With transition-state theory on r²SCAN+rVV10, we obtain for the reaction C2H5S* + H2O → EtSH + OH* at a full inhibitor layer of ethanethiol (bound by EtSH + OH* → C2H5S* + H2O; 3.3 per nm²) on non-crystalline HfO2 with 6.7 surface OH groups per square nanometer (supercell area 1.19 nm², p_gas = 10 Pa) (remark: this method missed its lab check on layers' densities and losses; one patch of a glass that a learned potential made; the reference surface relaxed to a lower form) an activation energy from the local Arrhenius slope for gaseous product desorption at 250 °C of 0.58 eV, a base-10 logarithm of the Arrhenius A factor for release of the gaseous product from the surface, in s⁻¹, at 250 °C of 17.1 and a log10(k_des/s⁻¹) of the gaseous product at 250 °C of 11.5.

Calculations on the reaction N-H* + MoOCl4 → N-MoOCl3* + HCl on (101) surface of α-cristobalite SiO2 at a coverage of 4.9 NH2 nm⁻² (supercell area 1.63 nm², p_gas = 10 Pa) with transition-state theory on r²SCAN+rVV10 (remark: not checked against measurements; the adsorbed by-product has given its proton to another atom; the slab has a lower form; the surface is metastable, as it has a lower form) yield an activation energy from the local Arrhenius slope for gaseous product desorption at 250 °C of 0.88 eV, a base-10 logarithm of the Arrhenius A factor for release of the gaseous product from the surface, in s⁻¹, at 250 °C of 16.5 and a log10(k_des/s⁻¹) of the gaseous product at 250 °C of 8.1.